DFT results

WMoTe₄ (C2/m, no. 12), freestanding sheet, thickness of 2 layers / rev-vdW-DF2 / IP 5.01 eV
CaMgF4 (P4/mmm) / PET-MAD-S 1.6 (machine-learned potential) / mean atomic volume 11.7 Å3/atom
rock-salt KH, (110) surface, thickness t = 11.9 Å / vdW-DF-C09 / conduction band minimum below the vacuum level 0.41 eV
Al3P2As (Imm2), (010) surface, 17.8 Å film / HSE06@PBE / computed bandgap 1.68 eV
GaAlP₂ (R3m, no. 160), (11-20) surface, thickness t = 9.7 Å / WC / IP 5.37 eV
CGeSi4 (Imm2), (010) surface, 7.2 Å film / rev-vdW-DF2 / near-Fermi-level density of states (DOS, window half-width ≈ 0.2 eV) 0.221 states/eV per atom
Ge3Sn (P-3m1), (10-10) surface, 10.8 Å film, hydrogen-capped / HSE / computed E_g (direct) 0.962 eV
Hf₂ZrTiS₈, freestanding sheet / r²SCAN / conduction band minimum below the vacuum level 5.47 eV
Sn₃GeHf₂N₈ (Pm, no. 6) / PET-OMat-S (machine-learned potential) / maximum phonon frequency at Γ (simulation cell) 808.6 cm-1
Al₂PAs (Cm, no. 8), (010) surface, thickness t = 6.0 Å / GGA-PBEsol / conduction band minimum below the vacuum level 5.16 eV
CeNiAs (P6₃/mmc, no. 194), (11-20) surface, thickness t = 8.1 Å / GGA-PBEsol (remark: doubtful) / near-Fermi-level density of states (DOS, window half-width ≈ 0.2 eV) 1.971 states/eV per atom / spin polarization near the Fermi level 68.59 %
In2Si25C27 (R3m), far pair / GGA-PBEsol (remark: doubtful) / pair binding energy (negative = bound) -0.349 eV